Simulation summary

r2SCAN gives intermetallic Fe$_{3}$CoAl$_{4}$ (space group No. 123) a density of electronic states g(E) within roughly 0.4 eV on either side of the Fermi level of 0.770 states/eV per atom, a spin polarization near the Fermi level of -71.52 % and a highest spin moment of any atom of 1.028 μB.
PBEsol gives the intermetallic TiMnPtAl (110) surface (space group No. 216) (8.5 Å thick film) a highest spin moment of any atom of 3.361 μB.